When a 2D slab of BiBrS [#11] (layer count 5) is calculated with LDA, the ionization energy is 6.81 eV. We ran PBEsol on the (100) GeKNO surface [#29] (thickness t = 14.4 Å) and found that its ionization energy is 4.84 eV. We ran LDA on a neutral Se vacancy (next to 3 Al) in a sheet of InAlSe3 (45-atom cell) (remark: doubtful) and found that its ionization energy is 6.38 eV. When the (010) S5Sc4Se surface [#12] (thickness t = 5.5 Å) is calculated with N12-SX, the ionization energy is 5.62 eV. We ran HSE06 on the (100) MgSe3Zn2 surface [#119] (thickness t = 6.1 Å) and found that its ionization energy is 6.35 eV. When the (110) AuPSr surface [#198] (thickness t = 9.3 Å) is calculated with r2SCAN+D4, the ionization energy is 2.55 eV. We ran r2SCAN on the (110) AlO3V surface [#11] (thickness t = 10.4 Å) (remark: not the ground state) and found that its ionization energy is 4.95 eV. We ran LDA on a 2D slab of Br6CaSn2 [#12] (1L nanosheet) and found that its ionization energy is 6.66 eV.